Simulation summary

A (112) slab of Ni₂B (dinickel boride) in I4/mcm (no spin) was studied in RPBE, where its surface energy γ equals 2.00 J/m2.
NdBiO₂Cl₂ in P4/nmm was studied in HSE06 (remark: 4f levels left out), where its calculated band gap equals 3.82 eV.
Within PBEsol, TiV7 in R-3m is found to have a magnetic moment per atom of 0.00 μB/atom.
A (331) slab of ordered AlSb₀.₁₂₅As₀.₈₇₅ in F4̄3m was studied in r2SCAN (remark: may be polar), where its surface energy γ equals 1.03 J/m2.
Within G0W0@r2SCAN, VAsO₄ in Pbcn is found to have a calculated G0W0 band gap of 4.45 eV.
Within RPBE, a (001) slab of Sr₃MgSn₃ in Pmmn is found to have a DFT-RPBE adsorption energy E_ads of N of 0.64 eV.
AlB2-type lutetium diboride was studied in r2SCAN, where its elastic modulus (E) equals 415 GPa.
Sr2BN2I in P21/m was studied in HSE06, where its calculated band gap equals 3.65 eV.